| compound | case | theory | remark | result |
|---|---|---|---|---|
| the aqueous equilibrium [MoOF4(H2O)] ⇌ [MoOF4(OH)]⁻ + H⁺ | - | ωB97M-V/C-PCM//B3LYP-D4 with no outer waters and a literature proton hydration energy | the same calculation in ωB97M-V/SMD missed its lab check | pKa at 25 °C -5.7 |
| reaction [Si(C3H2O4)(OH)3]⁻ + H2O ⇌ [Si(C3H2O4)(OH)4]²⁻ + H⁺ in aqueous solution | ligand, in any protonation state: malonate | DLPNO-CCSD(T)/CBS//B3LYP-D4 plus ωB97M-V/SMD solvation with no outer waters and a literature proton hydration energy | the same calculation in ωB97M-V/SMD missed its lab check; the method's mean absolute error on like measurements is 4.4 log units | pKa at 25 °C 10.4 |
| [Ga(NH3)(H2O)5]3+ = [Ga(NH3)(OH)(H2O)4]2+ + H+ (aqueous) | - | DLPNO-CCSD(T)/CBS//B3LYP-D4 plus ωB97M-V/SMD solvation with no outer waters and a literature proton hydration energy | the same calculation in ωB97M-V/SMD missed its lab check; the method's mean absolute error on like measurements is 4.4 log units | pKa at 25 °C -3.7 |
| acid dissociation C8H5O4⁻ ⇌ C8H4O4²⁻ + H⁺ in aqueous solution | ligand, in any protonation state: phthalate | r2SCAN-D4/SMD//B3LYP-D4 with 12 explicit outer waters | the method's mean absolute error on like measurements is 2.0 log units | pKa at 25 °C 2.4 |
| [Ge(C6H4O2)(OH)2(H2O)] = [Ge(C6H4O2)(OH)3]⁻ + H⁺ in aqueous solution | ligand, in any protonation state: catecholate | PBE0-D3(BJ)/SMD//B3LYP-D4 with 12 explicit outer waters | the same calculation in ωB97M-V/SMD missed its lab check; the method's mean absolute error on like measurements is 2.2 log units | pKa at 25 °C 2.3 |
| H⁺ dissociation from aqueous [CdF3(H2O)3]⁻ to form [CdF3(OH)(H2O)2]²⁻ | - | ωB97M-V/SMD//B3LYP-D4 with 12 explicit outer waters | this method missed its lab check; the method's mean absolute error on like measurements is 1.6 log units | pKa at 25 °C 12.6; standard Gibbs energy of reaction at 25 °C 71.9 kJ/mol |
| the aqueous equilibrium [MoO3(C2H4NO2)(H2O)]⁻ ⇌ [MoO3(C2H4NO2)(OH)]²⁻ + H⁺ | ligand, in any protonation state: glycinate | ωB97M-V/SMD//B3LYP-D4 with 12 explicit outer waters plus a DLPNO-CCSD(T) correction found without them | the same calculation in ωB97M-V/SMD missed its lab check; the method's mean absolute error on like measurements is 1.9 log units | pKa at 25 °C 15.7 |
| the aqueous equilibrium [Ru(H2O)6]²⁺ ⇌ [Ru(OH)(H2O)5]⁺ + H⁺ | - | LC-ωPBE-D3(BJ)/SMD//B3LYP-D4 with no outer waters and a literature proton hydration energy | the same calculation in ωB97M-V/SMD missed its lab check; the method's mean absolute error on like measurements is 4.1 log units | pKa at 25 °C 11.6 |